Calculated properties

Ni$_{3}$Sn$_{4}$(001)/CuAl(001) by r²SCAN+rVV10 -> work of separation per unit area 2.99 J m-2, closest atomic contact across the interface 2.45 Å, contact potential across the interface -0.0688 eV
ZrFe4Si2 (space group Pnnm) by r2SCAN -> ρ 6.55 g/cc, signed distance to the hull of all other phases (positive above) 19 meV per atom, E$_{coh}$ 5.22 eV per atom, DOS at the Fermi level 0.53 per eV per atom [experiment: ZrFe4Si2 (P42/mnm): density 6.63 g/cm³]